Simulation summary

[MACE-MPA-0 (machine-learned potential)] UAs (Pm-3m), (110) surface, 7.3 Å film: surface energy = 0.92 J/m2
[MACE-MPA-0 (machine-learned potential)] Ni₂YbP₂ (I4/mmm), (1 0 0) surface, 7.7 Å film: surface energy = 1.38 J/m2
[LDA] Ba4SbTe2Br (I4/mmm), (100) surface, 3.4 Å film (remark: doubtful: it includes the strain energy of another functional's geometry): surface energy = 0.42 J/m2
[EAM (force field)] Pt₈Ta (I4/mmm), (0 0 1) surface, 7.8 Å film: surface energy = 2.08 J/m2
[PBEsol] V7Ru (I4/mmm), (100) surface, 4.2 Å film: surface energy = 2.94 J/m2
[optB88-vdW] Pt₂YCa (Fm-3m), (1 1 0) surface, 9.7 Å film (remark: doubtful: it includes the strain energy of another functional's geometry): surface energy = 1.20 J/m2
[PBEsol] BaInAs (Pnma), (100) surface, 7.8 Å film: surface energy = 0.75 J/m2
[HSE06] Pd2ZnIn (Fm-3m), (110) surface, 4.4 Å film (remark: doubtful: it includes the strain energy of another functional's geometry): surface energy = 1.03 J/m2
[r2SCAN] In₃Pd₂Ca₂ (C2/m), (1 1 0) surface, 8.0 Å film: surface energy = 1.02 J/m2
[optB88-vdW] Zr4CN (I41md), (110) surface, 8.1 Å film (remark: doubtful: it includes the strain energy of another functional's geometry): surface energy = 2.39 J/m2
[r2SCAN] AgAuCaSr (F-43m), (1 1 0) surface, 10.5 Å film: surface energy = 0.56 J/m2
[r2SCAN] MnSb₂ (Pa-3), (0 0 1) surface, 12.9 Å film (remark: doubtful): surface energy = 0.52 J/m2
[r2SCAN] Bi₂CoTi₄ (I4/mcm), (1 0 1) surface, 10.9 Å film (remark: doubtful: it includes the strain energy of another functional's geometry): surface energy = 1.58 J/m2
[PET-MAD-S 1.6 (machine-learned potential)] ScIrGa (Pnma), (100) surface, 6.3 Å film: surface energy = 1.67 J/m2
[r2SCAN] ZnRu₂W (Fm-3m), (1 1 0) surface, 8.6 Å film: surface energy = 2.73 J/m2
[HSE06] GaAlS3 (Pnma), (010) surface, 5.3 Å film: surface energy = 0.47 J/m2
[MACE-MPA-0 (machine-learned potential)] In₂NiPd (Fm-3m), (1 1 0) surface, 4.5 Å film: surface energy = 0.74 J/m2
[r²SCAN+SOC] Mo₅V₆Ti (Cmmm), (0 1 0) surface, 19.4 Å film: surface energy = 2.77 J/m2
[r²SCAN+D3(BJ)-ATM] Zn₅TiZr₄ (P4/mmm), (1 1 0) surface, 9.2 Å film: surface energy = 2.06 J/m2
[BEEF-vdW] Tl2MnGeCl6 (R-3), (10-10) surface, 8.3 Å film (remark: not the ground state; doubtful: it includes the strain energy of another functional's geometry): surface energy = 0.07 J/m2
[r2SCAN] AlAuCa (P-62m), (10-10) surface, 18.5 Å film: surface energy = 0.92 J/m2
[PBEsol] HfMoN2 (P-6m2), (11-20) surface, 5.9 Å film: surface energy = 2.46 J/m2
[HSE06] NaF₃ (R-3m), (11-20) surface, 5.6 Å film: surface energy = 0.24 J/m2
[r2SCAN] TiMgO₃ (P-1), (1 0 0) surface, 20.1 Å film: surface energy = 0.90 J/m2